Calculated properties

formula  space group  theory  result
orthorhombic LaPdAu2Zn2  Cmmm  r2SCAN meta-GGA  resistivity times mean free path along worst axis 15.3 ×10⁻¹⁶ Ω m²
tetragonal Ca2Pd4SnSi3  P-4m2  r2SCAN meta-GGA  resistivity times mean free path along worst axis 38.4 ×10⁻¹⁶ Ω m²
orthorhombic Fe3B4  Immm  r2SCAN meta-GGA  resistivity times mean free path along worst axis 60.2 ×10⁻¹⁶ Ω m²
orthorhombic Sc7Pt2Se2  Imm2  r2SCAN meta-GGA  resistivity times mean free path along worst axis 143 ×10⁻¹⁶ Ω m²; spin polarisation of current 17 %